Calculations on IrCo2Pt (R-3m, rhombohedral) with HSE yield a density of states within about 0.2 eV of the Fermi level of 0.458 states/eV per atom, a spin polarisation near the Fermi level of -4.32 % and a largest spin moment on one atom of 2.130 μB.

Calculations on a (100) slab of Ti3GaC (P4/mbm, tetragonal) (thickness t = 8.7 Å) with HSE yield a density of states within about 0.2 eV of the Fermi level of 0.541 states/eV per atom.